First-principles data

Calculations on Li4AgH3 (space group R-3m, No. 166) with vdW-DF3-opt2 yield a surface energy weighted by Wulff facet area fractions of 0.55 J/m^2, a flatness of the Wulff polyhedron of 1, a degree of elongation of the equilibrium particle shape of 1.22 and a nanoparticle formation energy (size 5 nm) of -0.334 eV atom⁻¹.